{"compound": "free-standing (111) slab of polar orthorhombic (Pca21) ZrO2 with 3 cation layers", "system": "polar axis along c, 4 O per surface replaced by 2 F each, per 46 Å² cell", "method": "PBEsol on r2SCAN+rVV10 geometries", "remark": "not checked against measurements", "E(parent bulk) − E(monoclinic P21/c bulk) [meV per cation]": 52.3}
{"compound": "adlayer of atomic N on Al-terminated D023-ZrAl3(110)", "system": "simulation cell of 1.47 nm² in the surface plane", "method": "optB88-vdW//rev-vdW-DF2", "remark": "not checked against measurements; the surface itself rearranges; lies above a mixture of thinner and denser layers in rev-vdW-DF2", "average formation energy per adsorbate at a coverage of 4.1 nm⁻², relative to gas-phase N2 [eV]": -1.41, "average formation energy per adsorbate at a coverage of 6.1 nm⁻², relative to gas-phase N2 [eV]": -1.35}